Calculated properties

[r²SCAN] La3RuTl (P63/m): average volume per atom = 30.4 Å³ per atom